Simulation summary

According to r²SCAN, hexagonal Ba3Ga2Al3 (space group P6_3/mmc) has a states at the Fermi level of 0.43 per eV per atom.
According to r²SCAN, monoclinic CoRuRh2Ir4 (space group P2/m) has a volume of 13.7 Å³ per atom.
According to r2SCAN shifted to the HSE06 gap, rhombohedral La2ZnZrO6 (space group R-3) has a refractive index at 589 nm (across c) of 2.12 and a refractive index at 589 nm (along c) of 2.03.
According to r2SCAN+rVV10, La5YAs6 (space group C2/m) has an elastic constant (C46) of 18.2 GPa.
At the r²SCAN level, orthorhombic Sr2Pd2In (space group Immm) shows a unscreened plasma energy of free electrons of 4.11 eV, a least unscreened plasma energy over polarisations of 2.63 eV, a lowest plasmon of 6.80 eV, a plasmonic quality −ε1/ε2 at 633 nm of 0.60, a sunlight absorbed by an opaque piece of 39 % and a daylight through a 10 nm film of 45 %.
At the r²SCAN level, rhombohedral Cu2S (space group R-3m) shows an electrons per atom (filled shells, Cu 3d) of 9.7, a band centre from the valence band top (filled shells, Cu 3d) of -2.11 eV, an electrons per atom (filled shells, S 3p) of 4.8 and a band centre from the valence band top (filled shells, S 3p) of -3.89 eV.
At the r²SCAN level, monoclinic Mg2Cu2Zn (space group C2/c) shows a quadrupole coupling size (Cu) of 21.9 MHz, a highest NQR line (Cu) of 12.0 MHz, a field gradient Vzz (Zn) of -4.37 ×10²¹ V/m², a field gradient's asymmetry (Zn) of 0.36, a quadrupole coupling size (Zn) of 12.9 MHz and a highest NQR line (Zn) of 3.77 MHz.
According to r²SCAN, triclinic La3Mo4O16F (space group P-1) has an elastic constant (C45) of 0.3 GPa, an elastic constant (C46) of 1.8 GPa and an elastic constant (C56) of -3.5 GPa.